LDA run on Cs3Tl2InO6 in C2/m (remark: doubtful: it includes the strain energy of another functional's geometry) finished: ΔH_mix relative to CsTlO₂ (R3̄m) and CsInO₂ (R3̄m) = 0.504 meV/atom